- C replacing O near the interface of an amorphous SiO₂ layer on amorphous InGaZnO₄, 1.7 angstroms inside the InGaZnO₄ (amorphous) from interface 1: r²SCAN (remark: one site in one model; shallow levels aren't counted; includes a wider rearrangement of the stack; its depth differs with its charge) thermodynamically stable charge state for all Fermi levels in the gap of amorphous InGaZnO₄ 6 e